First-principles data

r²SCAN-D4//ωB97X-D3(BJ) run on gas-phase oxidative addition MoCp2 + NH3 → MoH(NH2)Cp2 (remark: the same calculation in ωB97M-V missed its lab check on activation energies) finished: activation enthalpy at 298 K relative to the separated reactants on the singlet surface = 46.6 kJ mol⁻¹
r²SCAN+rVV10 run on Zn/Ta co-doped zinc-blende AlN (33.3% Zn and 16.7% Ta, as fractions of cation sites), no applied stress, one SQS realization with cell contents Al24Zn16Ta8N48 finished: effective coordination number of N = 3.8, mean bond distance of N to its bonded neighbours = 1.935 Å
transition-state theory on r²SCAN+rVV10 (no better than guessing on published processes) run on TiN(100) (bare) versus OH-terminated a-SiO2 at 4.1 per nm², initial uptake of MoCl5 after the inhibitor acetic acid (100 Pa; a full layer wherever it stays), under 10 Pa of precursor (remark: this method missed its lab check on sticking probabilities; first steps on ideal surfaces, not a film's selectivity; one patch of a glass that a learned potential made; the limits are for a further step that takes 1 s or no time; the slab has a lower form; this approach missed its lab check on selectivity; uptake on TiN(100) is rough) finished: lower bound on log₁₀(r_TiN(100)/r_SiO2) at 250 °C = 11.1, upper-bound log10 uptake-rate ratio TiN(100)/SiO2 at 250 °C = 17.7
ωB97M-V//ωB97X-D3(BJ) run on gaseous PbF2, name: lead difluoride finished: positive-ion energy change on relaxing from the neutral's geometry = -0.22 eV, anion relaxation energy (E_relaxed − E_neutral geometry) = -0.13 eV
r²SCAN + T-matrix and Boltzmann transport run on rhombohedral GaInO4Zn in R3m, Mg_Ga, single-mode RTA at T = 300 K, ordered approximant, net defect charge -1 e, 1×10²⁶ defects/m³, e-ph scattering omitted (remark: this method missed its lab check on dopants that give free carriers; the defect's scattering is probably a little low; the real, disordered material conducts heat much less well) finished: 50% accumulation frequency of the lattice thermal conductivity = 1.7 THz, mean free path below which phonons carry 50% of the heat = 190 nm
ωB97M-V//ωB97X-D3(BJ) run on formation of the Br⁺ fragment ion from gaseous WO2Br2⁺ by neutral loss of WO2Br (remark: not checked against measurements) finished: D(0 K) = 4.24 eV
RPBE + harmonic transition-state theory on rescaled rev-vdW-DF2 geometries and vibrations run on N diffusing outward at the Rh(111) surface, adsorbate density 5.3 N nm⁻² (3/cell), subsurface-to-surface path of the weakest-bound atom between its lowest-energy sites, initial depth up to 2.15 Å, remaining adsorbates on the surface (remark: not checked against measurements) finished: log₁₀ rate constant (s⁻¹) at 200 °C = 7.9, log₁₀ rate constant (s⁻¹) at 300 °C = 8.8, log₁₀ rate constant (s⁻¹) at 400 °C = 9.5
r2SCAN run on hydrogen interstitial (H_i) in amorphous Ga-Zn oxide with Ga:Zn = 2:1, charge +1, hydroxyl O bonded to Ga at 1.94 Å and Zn at 2.11 and 2.14 Å, next O at 2.15 Å from H (remark: a learned potential made the glass; this method's wavenumbers just missed their lab check) finished: harmonic vibrational frequency of the O-H stretch = 3608 cm⁻¹, r(O–H) = 0.974 Å, Q_B(H) = 0.61 e
ωB97X-D3(BJ) run on gas-phase ligand exchange SiCl4 + SiH2Cl2 → SiHCl3 + SiHCl3 finished: first reactant's reacting Si–Cl bond length = 2.02 Å, BO_Mayer(Si–Cl) of the reacting bond in reactant 1 = 1.25, Hirshfeld charge of Si in the first reactant = 0.34 e, length of the reacting Si–H bond in the second reactant = 1.47 Å, Mayer bond order of the reacting Si-H bond in the second reactant = 0.94, Hirshfeld charge at the Si center of the second reactant = 0.35 e
r²SCAN+rVV10 run on α-cristobalite SiO2(101) with 4.9 single Si-OH groups per nm², reaction O-H* + SiMe3(OEt) → O-SiMe2(OEt)* + CH4 (first ligand exchange), slab model with a 1.63 nm² lateral cell finished: difference in zero-point energy between the transition state and the adsorbed state = -0.10 eV, ZPE correction to the transition state energy, referenced to the separated reactants = -0.08 eV, zero-point vibrational energy (ZPVE) correction to the adsorption energy of the reactant before it reacts = 0.02 eV, ZPE contribution to the overall reaction energy, with reactants and products both at infinite separation = -0.04 eV
scalar-relativistic r²SCAN run on neutral Cu atom interacting with a neutral Ag atom in vacuum, lowest-lying state found, central collision (b = 0), energy in the centre-of-mass frame (remark: not checked against measurements) finished: r_min at 1000 eV = 0.614 Å, r_min at 3000 eV = 0.4435 Å
r2SCAN run on Si in Fd-3m, ordered substitutional alloy with Ge occupying 1/32 of the Si sites, electrically neutral I-43m cell of Si31Ge, shear loading along [11-2] on (111), fully relaxed apart from the imposed shear finished: energy increase ΔE relative to the unsheared crystal at 35% shear strain = 294.7 meV atom⁻¹, energy increase ΔE relative to the unsheared crystal at 38.5% shear strain = 337.2 meV atom⁻¹, energy increase ΔE relative to the unsheared crystal at 42% shear strain = 379.5 meV atom⁻¹
r²SCAN with HSE06 band edges run on alpha-BeO, Ge_Be (remark: a charge may not be stable; the host's gap may be too narrow) finished: ε(+/0) − E_v = 5.03 eV, E_c − ε(+/0) = 4.54 eV
r²SCAN-D4/SMD//B3LYP-D4 run on the aqueous cleavage of the Si-O bond of Si(OH)3-OSn(OH)3 (a cluster model of a silicate of Sn) by HF with H3O⁺, 3 further explicit waters, etchant at 1 mol/L, its parts already together, associative path (remark: this method missed its lab check; includes the metal's uptake of water; the metal may hold too few waters; forms with a further bridge, which can be much lower, were left out) finished: Gibbs free energy of the reactant complex relative to the separated reactants at 25 °C = -70.6 kJ mol⁻¹, Gibbs free energy of the first transition state (Si-F bond formation and H transfer) relative to the separated reactants at 25 °C = -27.2 kJ mol⁻¹, Gibbs free energy at 25 °C of adduct intermediate Int1 referenced to the infinitely separated reactants = -41.8 kJ mol⁻¹, ΔG(TS2, 2 H transfers) vs. separated reactants at 25 °C = -38.2 kJ mol⁻¹, ΔG of the second intermediate vs. separated reactants (adduct, 25 °C) = -59.3 kJ mol⁻¹, TS3 free energy vs. free reactants (Si-O bond rupture, 25 °C) = -41.1 kJ mol⁻¹
scalar-relativistic CCSD(T) run on an isolated pair of neutral He and Sn atoms, lowest electronic state found, head-on collision, by centre-of-mass energy (remark: not checked against measurements) finished: r_min at 1 eV = 1.786 Å, r_min at 3 eV = 1.488 Å, r_min at 10 eV = 1.190 Å, r_min at 30 eV = 0.939 Å, r_min at 100 eV = 0.670 Å, r_min at 300 eV = 0.4559 Å
r²SCAN+rVV10 run on hydrogenated amorphous silicon nitride (SiN:H) with 20% H (modelled as Si44N62H26), one HF molecule, at one cell's bottleneck, in a ring of 8 Si and 8 N atoms, centred 1.42 Å from the nearest atom of the undisturbed glass, closest contact H to N 1.31 Å (remark: the glass is a bond-switching model; for the intact gas, which may also react with the glass; one of the path's saddles is unconfirmed, so the barrier may be too low) finished: diffusion jump length λ = 3.8 Å, largest shift in position of a glass atom from before to after the hop = 0.8 Å, barrier height of that single hop above the higher of its two minima, at coarser numerical settings = 0.47 eV, migration energy E_m for that individual jump from its deeper side, computed with coarser settings = 0.51 eV
r²SCAN+rVV10 run on (11-20)-oriented α-AlF3, ligand transfer F* + HCl → Cl* + HF, which hands Cl to a top Al atom (originally bonded to 5 F), periodic surface cell, 1.39 nm² in area finished: Cl-Al separation at the saddle point (bond formed in the reaction) = 2.42 Å, H-F separation at the saddle point (bond formed in the reaction) = 1.35 Å, r(H-Cl) at the TS, bond broken = 1.44 Å, r(F-Al) at the TS, bond broken = 1.74 Å, ν_imag of the transition state (lower bound) = 324 cm⁻¹
B3LYP-D4/C-PCM with 12 explicit outer waters run on MoOF4(OH)²⁻ (aq), octahedral structure, 2S + 1 = 2 finished: average Mo–F bond length = 2.017 Å, mean Mo–oxo bond distance = 1.699 Å, average Mo–O(hydroxide) bond length = 1.966 Å, number of solute–outer water hydrogen bonds with the solute as donor = 1, number of hydrogen bonds donated to the solute by outer-shell water molecules = 9
PBEsol run on polar Pca2₁ phase of Hf0.5Zr0.5O2 with 6.25 cat.% Cd and compensating vacancies on 3.12% of O sites, fully relaxed, one Hf15Zr15Cd2O62 SQS, uniform switching through the tetragonal P4_2/nmc structure (remark: not checked against measurements) finished: transition-state energy for polarization switching, relative to the initial polar state = 44.5 meV per formula unit, ΔE(reversed − initial), same dopant site occupancy = 27.5 meV per formula unit, P_sp (half the switching charge along c) = 46.1 μC/cm2
B2GP-PLYP-D3(BJ)//ωB97X-D3(BJ) run on gaseous MoCl3⁺, triplet, cation of: molybdenum trichloride (remark: the singlet is spin-contaminated, so the true gap may differ much) finished: singlet–triplet electronic energy gap (E_S − E_T) = 0.25 eV
ωB97X-D3(BJ) run on gaseous InCl(OH2)⁻, doublet, in loosely held pieces, anion of: aquachloroindium finished: q_Hirshfeld(In) = -0.35 e, q_Hirshfeld(Cl) = -0.48 e, Hirshfeld spin density on In = 0.87, Hirshfeld spin density on Cl = 0.04
r²SCAN+rVV10 run on Cl-substituted monolayer MoS2 with 11.5 S atoms per nm² replaced, periodic surface cell, 1.40 nm² in area (remark: from a provisional projection) finished: mean Cl-Mo ICOHP for added Cl bonded to 3 Mo = -2.28 eV, mean Cl-Mo bond order (ICOBI) for added Cl bonded to 3 Mo = 0.33
PW6B95-D3(BJ)//ωB97X-D3(BJ) run on intermediate of the gas-phase ligand exchange Ru(EtCp)(dmpd) + AlH3 → RuH(EtCp) + AlH2(dmpd), singlet, with both the old and the new bonds; dmpd: 2,4-dimethylpentadienyl (remark: not checked against measurements) finished: enthalpy relative to the separated reactants at 298 K = -113.1 kJ mol⁻¹
r²SCAN+rVV10 run on Cl2 adsorbed on hydroxylated bixbyite Y2O3(111), with 3.1 bridging OH per nm², coverage 0.52 per nm², intact (remark: not checked against measurements; partly dissociated, with a bond stretched by over 18%) finished: binding energy to the surface (negative if bound) = -1.36 eV
DD-RSH-CAM run on trigonal LiNbO3, Ru_Li (remark: this charge state isn't settled) finished: d_NN(Ru–O) at q = +4 = 1.91 Å, Ru off-site displacement, q = +4 = 0.21 Å, d_NN(Ru–O) at q = +3 = 1.93 Å, Ru off-site displacement, q = +3 = 0.24 Å, d_NN(Ru–O) at q = +2 = 2.00 Å, Ru off-site displacement, q = +2 = 0.27 Å
HSE06 on r²SCAN geometries run on a-InGaZnO (In:Ga:Zn = 1:2:1), O atom (bonded to 2 Ga and 1 Zn; 2.87 Å from the defect) at an O vacancy holding one H (charge +1; as H on metal; the missing O was bonded to 3 Ga; nearest metals Ga at 1.9 Å, Ga at 2.3 Å, Ga at 2.3 Å, Zn at 2.5 Å and Ga at 3.4 Å) (remark: such values missed their lab check; a learned potential made the glass) finished: ¹⁷O C_Q = 4.79 MHz
CCSD(T)//ωB97X-D3(BJ) run on reaction GeCl3(NH2)(g) + e⁻ → GeCl2(NH2)(g) + Cl⁻(g) (remark: not checked against measurements) finished: E_th (thermochemical, 0 K) = 0.39 eV
ωB97M-V//ωB97X-D3(BJ) run on gaseous CoFCl⁻, anion of: chlorofluorocobalt finished: ground-state multiplicity = 3
LAK on r²SCAN geometries run on a-InGaZnO (In:Ga:Zn = 1:1:2), O atom (neighbours In at 2.06 Å (which has 5 O), In at 2.10 Å (4 O), In at 2.13 Å (6 O); 3.39 Å from the defect) at an O vacancy (charge +1; the missing O was bonded to 3 In and 1 Zn; nearest metals Zn at 1.9 Å, In at 2.1 Å, In at 2.4 Å, In at 2.7 Å and Zn at 3.6 Å) (remark: a learned potential made the glass; it may ionize in a larger cell; this form is never the stable one in HSE06) finished: s-orbital spin population in the atom's PAW sphere = 0.006 electrons, p spin population ρ_p inside the atom's PAW sphere = 0.056 electrons
r²SCAN+rVV10 run on unsupported 8-cation-layer (111) slab cleaved from ferroelectric o-ZrO2 (Pca21), in-plane variable-cell relaxation, area A taken as cut, bare surfaces, polar axis ∥ [001] (remark: not checked against measurements) finished: mean Bader charge of the cations in cation layer 7 from the face the polarization points toward = 2.69 e, mean Bader charge of the cations in cation layer 8 from the face the polarization points toward = 2.65 e
dielectric-dependent range-separated hybrid r²SCAN run on Cl_Se in freestanding 1L WSe2 (2H phase, biaxial strain ε = +4%) finished: stable charge state at midgap Fermi level = 1 e, largest stable q (signed) = 1 e, lowest stable charge state = 0.00 e
RPBE on rescaled r²SCAN geometries run on cubic Nb in Im-3m, suspended (111)-oriented film, 0.67 nm in thickness,, 7 monolayers, 300 K, transport along [1-21] (remark: not checked against measurements; functionals differ widely on its moments) finished: ballistic conductance per unit width G/W = 5.89 G₀/nm, area-normalized ballistic conductance = 0.676 ×10¹⁵ S/m², ballistic conductance per unit area relative to bulk = 0.366, CRTA conductivity divided by the bulk value at identical τ = 0.210